Calculations on the Pt interstitial in 4H-SiC (4H polytype, neutral charge state, defect concentration 1 × 10²⁰ cm⁻³, directionally averaged) with r2SCAN + T-matrix and Boltzmann transport (remark: this method missed its lab check) yield a lattice thermal conductivity at 300 K (free paths limited by boundaries to 20 nm) of 21.7 W/(m K), a lattice thermal conductivity at 300 K (free paths limited by boundaries to 100 nm) of 39.6 W/(m K) and a lattice thermal conductivity at 300 K (free paths limited by boundaries to 1000 nm) of 54.6 W/(m K).
Calculations on a substitutional As impurity at the O site in c-In<sub>2</sub>O<sub>3</sub> (q = +3, As relaxed into a vacancy–As_i-like complex, phonon–electron scattering omitted, n<sub>def</sub> = 1 × 10^20 cm^-3) with PBEsol (partly with r2SCAN force constants) + T-matrix and Boltzmann transport (remark: the same calculation in r2SCAN missed its lab check on dopants that give free carriers) yield a lattice thermal conductivity at 300 K (with only the defect's mass change) of 12.5 W/(m K).
With r2SCAN + T-matrix and Boltzmann transport, we obtain for the W interstitial in zinc-blende BP (1 × 10²⁰ neutral defects per cubic centimeter) (remark: this method missed its lab check; rough, as a distortion around the defect is nearly unstable; its structure depends on the supercell's size) a lattice thermal conductivity at 300 K (with only the defect's force-constant change, as if it had no mass) of 88.4 W/(m K).
Calculations on a substitutional Cu impurity at the Hf site in monoclinic HfO<sub>2</sub> (q = -2 (1 unpaired electron), Cu off its site, free-carrier scattering excluded, directional average) with HSE06 (partly with r2SCAN force constants) + T-matrix and Boltzmann transport (remark: the same calculation in r2SCAN missed its lab check on dopants that give free carriers; the defect's scattering is probably a little low; leaves out scattering by the defect's spin or reorientation; the host's anharmonic force constants fit less well than usual) yield a lattice thermal conductivity at 300 K (1e17 defects/cm³) of 13.1 W/(m K), a lattice thermal conductivity at 300 K (1e18 defects/cm³) of 13.0 W/(m K), a lattice thermal conductivity at 300 K (1e19 defects/cm³) of 12.7 W/(m K), a lattice thermal conductivity at 300 K (1e20 defects/cm³) of 10.4 W/(m K) and a lattice thermal conductivity at 300 K (1e21 defects/cm³) of 5.47 W/(m K).
Calculations on the N interstitial in zincite (ZnO) (q = +1, S = 2/2, without phonon–carrier scattering, n<sub>def</sub> = 1×10²⁰ cm⁻³) with r2SCAN + T-matrix and Boltzmann transport (remark: this method missed its lab check on dopants that give free carriers; the defect's scattering is probably a little low; leaves out scattering by the defect's spin or reorientation; rough, as an atom is too loosely held to be harmonic) yield a lattice thermal conductivity at 300 K (perpendicular to c) of 34.8 W/(m K) and a lattice thermal conductivity at 300 K (along c) of 37.3 W/(m K).
With r2SCAN + T-matrix and Boltzmann transport, we obtain for the Si interstitial in wurtzite GaN in P6<sub>3</sub>mc (charge state +2, free-carrier scattering neglected, directionally averaged) (remark: this method missed its lab check on dopants that give free carriers; the defect's scattering is probably a little low; its structure depends on the supercell's size) a lattice thermal conductivity at 300 K (1e17 defects/cm³) of 240 W/(m K), a lattice thermal conductivity at 300 K (1e18 defects/cm³) of 234 W/(m K), a lattice thermal conductivity at 300 K (1e19 defects/cm³) of 193 W/(m K), a lattice thermal conductivity at 300 K (1e20 defects/cm³) of 102 W/(m K) and a lattice thermal conductivity at 300 K (1e21 defects/cm³) of 42.0 W/(m K).
Calculations on the Co interstitial in wurtzite AlN in P6<sub>3</sub>mc (charge state +1, 2 unpaired electrons, free-carrier scattering neglected, defect concentration 1 × 10²⁰ cm⁻³, directionally averaged) with HSE06 (partly with r2SCAN force constants) + T-matrix and Boltzmann transport (remark: the same calculation in r2SCAN missed its lab check on dopants that give free carriers; the defect's scattering is probably a little low; leaves out scattering by the defect's spin or reorientation) yield a lattice thermal conductivity at 300 K (with only the defect's force-constant change, as if it had no mass) of 239 W/(m K).
Calculations on a substitutional C impurity at the Al site in alpha-Al<sub>2</sub>O<sub>3</sub> in R-3c (1E20 defects/cc, defect charge -1, free-carrier scattering off) with HSE06 (partly with r2SCAN force constants) + T-matrix and Boltzmann transport (remark: the same calculation in r2SCAN missed its lab check on dopants that give free carriers; the defect's scattering is probably a little low) yield a lattice thermal conductivity at 300 K (perpendicular to c) of 27.9 W/(m K) and a lattice thermal conductivity at 300 K (along c) of 29.0 W/(m K).
With HSE06 (partly with r2SCAN force constants) + T-matrix and Boltzmann transport, we obtain for a substitutional Ga impurity at the Sn site in rutile SnO<sub>2</sub> in P4<sub>2</sub>/mnm (charge state +1, free-carrier scattering neglected, defect concentration 1 × 10²⁰ cm⁻³, directionally averaged) (remark: the same calculation in r2SCAN missed its lab check on dopants that give free carriers) a lattice thermal conductivity at 300 K (with only the defect's mass change) of 44.6 W/(m K).
Calculations on the Fe interstitial in BN in F-43m (q = -1, 1 unpaired spin, without phonon-carrier scattering) with PBEsol (partly with r2SCAN force constants) + T-matrix and Boltzmann transport (remark: the same calculation in r2SCAN missed its lab check on dopants that give free carriers; the defect's scattering is probably a little low; leaves out scattering by the defect's spin or reorientation; may not be converged in the phonon mesh; from a small supercell, whose images affect the defect strongly; sensitive to a small gap between the defect's levels) yield a lattice thermal conductivity at 300 K (1e17 defects/cm³) of 864 W/(m K), a lattice thermal conductivity at 300 K (1e18 defects/cm³) of 818 W/(m K), a lattice thermal conductivity at 300 K (1e19 defects/cm³) of 580 W/(m K) and a lattice thermal conductivity at 300 K (1e20 defects/cm³) of 212 W/(m K).